Calculations on a free-standing (110) film of 6 cation layers cut from rutile (P42/mnm) TiO2 (2×1 cell, bare, doped with 2 In for Ti and 1 O vacancy per 38 Å² cell, dopants in the outermost cation layer) with LDA on r²SCAN+rVV10 geometries (remark: not checked against measurements) yield a solution energy (taking up bixbyite In2O3 and giving off rutile TiO2) of 0.834 eV per In and a doping-induced shift of the dopant-side vacuum level relative to the far-side vacuum level of -0.42 eV.